Cd_In (next to 1 Al and 3 Te) in Al1 In1 Se1 Te1 in P3m1 (on 1 of 8 sublattice sites) was studied in LDA (remark: doubtful: the moment doesn't fit the electron count, so bands are partly filled on this k-mesh), where its net spin magnetisation per cell equals 0.555 μB and its maximum atom-resolved spin moment equals 0.076 μB. Within HSE06, neutral Nb_V in Nb1 O4 V1 in I4_1md (36-atom simulation cell) is found to have a net spin magnetisation per cell of 12 μB and a maximum atom-resolved spin moment of 1.755 μB. Within r²SCAN, C_N (site 7 of 8) in ordered Ge0.5Si2.5N4 in Pm (on 1 of 16 sublattice sites) is found to have a net spin magnetisation per cell of 0.999 μB and a maximum atom-resolved spin moment of 0.387 μB. Al_Mn in F1 Mn1 Sb1 Sr1 in P4/nmm (on 1 of 8 sublattice sites) was studied in PBE+U (remark: doubtful: the moment doesn't fit the electron count, so bands are partly filled on this k-mesh), where its net spin magnetisation per cell equals 4.222 μB and its maximum atom-resolved spin moment equals 4.567 μB. Within GGA-PBE, a neutral Al vacancy (site 1 of 3) in GaAlP2 in P3m1 (36-atom cell) (remark: doubtful) is found to have a net spin magnetisation per cell of 0.039 μB and a maximum atom-resolved spin moment of 0.006 μB. A neutral H vacancy (site 1 of 2) in Mg3H4O5 in P-3m1 (48-atom cell) was studied in rev-vdW-DF2, where its net spin magnetisation per cell equals 1.001 μB and its maximum atom-resolved spin moment equals 0.493 μB. Within r²SCAN, N_O in cubic antiperovskite Li3OCl (on 1 of 8 sublattice sites) is found to have a net spin magnetisation per cell of 1 μB and a maximum atom-resolved spin moment of 0.560 μB. Neutral Va_Ge in ordered Ge0.5Si0.5O2 in Cmmm (24-atom simulation cell) was studied in GGA-PBE (remark: doubtful: the moment doesn't fit the electron count, so bands are partly filled on this k-mesh), where its net spin magnetisation per cell equals 0.505 μB and its maximum atom-resolved spin moment equals 0.060 μB.